formula  space group  system  theory  result  measured
rhombohedral TiMgN2 (11-20) surface  R-3m, no. 166  10.5 Å slab  DFT (PBEsol)  calculated Eg^dir 0.558 eV  -
rhombohedral LaSrAsS (11-20) surface  R3m, no. 160  4.3 Å slab  DFT (r2SCAN)  calculated Eg^dir 1.955 eV  -
orthorhombic InCuS2 (1 0 0) surface  Pnma, no. 62  6.4 Å slab  DFT (PBEsol)  calculated Eg^dir 1.264 eV  bulk InCuS2 (chalcopyrite, I-42d): band gap 1.55 eV (direct)
monoclinic Zn2CdRb2S4  C2/m, no. 12  -  GAM  calculated Eg^dir 2.181 eV  -
tetragonal NaRbO (1 0 0) surface  P4/nmm, no. 129  8.1 Å slab  DFT (r2SCAN)  calculated Eg^dir 0.997 eV  -
monoclinic TiZr2S3Se3  Cm, no. 8  isolated sheet, 2L  r2SCAN+D3(BJ)  calculated Eg^dir 0.507 eV  -
monoclinic Ge5Si (1 0 0) surface  P21, no. 4  d_slab = 11.8 Å, hydrogen termination  hybrid DFT (HSE06)  calculated Eg^dir 1.519 eV; surface energy γ relative to the bulk crystal and gas-phase H2 0.250 J m⁻²  -
monoclinic ReWTaS6  Cm, no. 8  -  HSE12s+SOC  calculated Eg^dir 1.412 eV; directional harmonic mean hole mass ⟨1/mh*⟩⁻¹ 0.722 m_0  -
hexagonal LiBC (11-20) surface  P63/mmc, no. 194  4.1 Å slab  HSE06@PBE  calculated Eg^dir 1.159 eV  -
cubic AcOH (1 1 0) surface  F-43m, no. 216  6.2 Å slab  TM  calculated Eg^dir 2.873 eV  -
hexagonal BiCuSr (11-20) surface  P-6m2, no. 187  4.5 Å slab  hybrid DFT (HSE06)  calculated Eg^dir 0.576 eV  -
tetragonal AlCsTe2 (1 0 1) surface  I4/mcm, no. 140  13.9 Å slab  hybrid DFT (HSE06)  calculated Eg^dir 3.140 eV  -
orthorhombic SrI2  Pbca, no. 61  -  hybrid DFT (HSE06)  calculated Eg^dir 4.882 eV  -
monoclinic Sn3TiS8  P2/m, no. 10  -  HSE06+D3  calculated Eg^dir 1.646 eV  -
orthorhombic InSn2SbSe5  Cmc21, no. 36  -  hybrid DFT (HSE06)  calculated Eg^dir 1.414 eV  -
tetragonal AlZn2AgSe4  I-42m, no. 121  -  hybrid DFT (HSE06)  calculated Eg^dir 2.162 eV; directional harmonic mean hole mass ⟨1/mh*⟩⁻¹ 0.416 m_0  -